| crystal | symmetry | case | method | remark | result |
|---|---|---|---|---|---|
| α-cristobalite SiO$_{2}$(101) surface with 4.9 single silanol groups per nm² | - | band of the O-H stretch of hydrogen-bonded OH bonded to Hf and Si (one mode per cell) at the reacting site before the step O-HfCl3* + glycol → O-HfCl2(OCH2CH2OH)* + HCl (earlier: HfCl4 binds at O-H and loses Cl as HCl), 1.6 nm² supercell | DFT (PBEsol) | not checked against measurements | absolute IR intensity A per cell (E-field perpendicular to the surface) 1.7 km/mol |
| gaseous PH2(OMe) | - | name: methoxyphosphine | binary-encounter-Bethe (BEB) theory on G0W0 levels//ωB97X-D3(BJ) | not checked against measurements | σ$_{ion}$ (total, electron impact, 12 eV) 0.367 Å²; σ$_{ion}$ (total, electron impact, 15 eV) 1.29 Å²; σ$_{ion}$ (total, electron impact, 20 eV) 3.21 Å²; σ$_{ion}$ (total, electron impact, 30 eV) 6.13 Å²; σ$_{ion}$ (total, electron impact, 50 eV) 8.48 Å²; σ$_{ion}$ (total, electron impact, 70 eV) 8.96 Å² |
| amorphous HfO$_{2}$ with 6.7 F atoms/nm² | - | C atom (in CHO2; bonded to H and 2 O) of reacted HCOOH (split into CHO2 (on Hf) and H (on O)), surface coverage 0.84 nm⁻² | HSE06 ΔSCF on r2SCAN+rVV10 geometries | its lab check passed, but had no case like this; one small patch, and a learned potential made the glass; the surface is metastable, as it has a lower form; other products may be lower; less sure, as electrons probably drifted into a level that the hole pulls down | binding energy E$_{b}$ of the carbon 1s level with respect to the vacuum level of the surface without adsorbates (calibrated to one measured line) 294.41 eV |
| a-Ga-Zn-O (cation ratio Ga:Zn = 5:1) | - | O atom (bonded to 2 Ga; to 2 Ga and 1 Zn without the defect; 3.59 Å from the defect) at an O vacancy (charge 0; the missing O was bonded to 2 Ga and 1 Zn; nearest metals Ga at 1.4 Å, Ga at 1.6 Å, Zn at 2.3 Å, Ga at 2.8 Å and Ga at 3.2 Å) | DFT (r2SCAN) | such values missed their lab check; a learned potential made the glass | ¹⁷O quadrupole coupling constant (C_Q) -4.68 MHz; quadrupole asymmetry parameter η 0.84 |
| CaF$_{2}$ | Fm$\bar{3}$m, cubic | (100) surface, fluorite structure, 16.3 Å slab, stepped cleavage, lateral cell 3.84 Å by 7.69 Å, calcium atom (Ca) lying 1.10 Å under the outermost atom | DFT (r2SCAN) | may depend on the slab's thickness | Bader effective charge Q 1.70 e; shortest Ca-F interatomic distance 2.214 angstrom |
| gaseous MoCl5(thf)⁻ | - | triplet, anion of: pentachloro(tetrahydrofuran)molybdenum | ωB97X-D3(BJ) | - | shortest centre–ligand Mo–Cl bond distance 2.267 angstrom; maximum Mo–Cl distance (central atom to ligand) 2.393 angstrom; Mo-O internuclear distance 2.194 angstrom; minimum Cl-Mo-Cl angle 89 °; largest chlorine–molybdenum–chlorine bond angle 175 °; smallest chlorine–molybdenum–oxygen angle 82 ° |
| PtSe$_{2}$ under ZrSSe (S-Zr-Se from the bottom), AbC CaB-stacked bilayer | - | stacking sequence read from the bottom up, capital letters denote anions, lattice-matched by strain | optB86b-vdW | not checked against measurements; sensitive to the choice of valence shells | bilayer energy minus that of the AbC AbC stacking sequence 93.26 meV per unit cell; interlayer gap Δz between the interfacial atomic planes 3.558 angstrom |
| formation of Ni(PF$_{3}$)$_{3}$* and PF$_{3}$* from Ni(PF$_{3}$)$_{4}$* on the Ni/Si-terminated (111) facet of NiSi already carrying 2.6 Si adatoms per nm² | - | 1.54 nm² surface supercell | rev-vdW-DF2 | this method missed its lab check on clean surfaces' barriers; the clean surface was searched harder than the layer; it binds differently on the clean surface | change in transition-state energy from the clean surface, with both energies relative to the gas 0.05 eV |
| bixbyite indium sesquioxide | - | Er at the In position, 1 × 10²⁰ cm⁻³ defects in the +2 charge state on C2 indium sites, excluding phonon scattering by free carriers | r2SCAN + T-matrix and Boltzmann transport | this method missed its lab check on dopants that give free carriers | LTC at 300 K with the defect modelled solely by its mass difference ΔM 13.0 W/(m·K) |
| clean (111) surface of aluminum | - | surface Al atom (bonded to 9 Al, and to Si of the adsorbate; 0.1 Å above the adsorbate-free surface's top heavy atom) beside intact adsorbed Si2Cl6, surface coverage 0.91 nm⁻² | PBEsol ΔSCF on r2SCAN+rVV10 geometries | its lab check passed, but had no case like this; partly dissociated, with a bond stretched by over 18%; at best metastable, as a reacted form is lower | E$_{B}$(Al 2p3/2) (E$_{F}$ = 0, calibrated to one experimental line) 72.59 eV; E$_{B}$(Al 2p3/2) − E$_{B}$(substrate Al 2p3/2) -0.05 eV |
| a shorted capacitor of wurtzite Al0.67Sc0.33N (0001) between Ti-ended TiN(111) electrodes | - | 8 cation planes thick, ordered alloy with zigzag chains of the rarer cation, rock-salt TiN strained to fit the film, abrupt single-domain model, with Pt in place of the metal of the electrode's first plane at its top interface, at the bottom electrode | PBEsol with a finer k-mesh on r2SCAN+rVV10 geometries | the same calculation in r2SCAN+rVV10 missed its lab check; the electrode is strained by up to 5.6%; an electrode reconstructed; includes any change in the interface's bonding | change in electron barrier height on polarisation reversal (pointing away from the electrode minus towards it) -0.91 eV |
| InAlP2 | P-4m2 | Zn on Al's site | DD-RSH-CAM | may be too deep; this method missed its lab check | (0/-) CTL above the VBM 0.29 eV; (0/-) CTL below the CBM 2.08 eV |